DFT results

Task: estimate the DD-PBE0 on HSE06 geometries result for the (Al_Ge–N_O) defect complex in alpha-quartz GeO2 (charge 0, spin 1, about C1 symmetry, nucleus: Ge with 3 O at 1.73 Å and 1 N at 1.88 Å, 1.88 Å from the atom with the most spin).
Answer: germanium-73 quadrupole coupling constant (QCC) -24.7 MHz and local spin population from Voronoi analysis -0.001 electrons

Q: What does r2SCAN on HSE06 geometries give for Ge on Si's site next to Hf on Si's site in β-Si3N4 (P63/m) (charge -1, spin 1/2, about C1 symmetry, nucleus: Ge with 4 N at 1.79 to 1.83 Å, part of the defect, 3.33 Å from the atom with the most spin) (remark: this charge is never the stable one)?
A: The germanium-73 quadrupole coupling constant (QCC) is 20.0 MHz and the local spin population from Voronoi analysis is 0.002 electrons.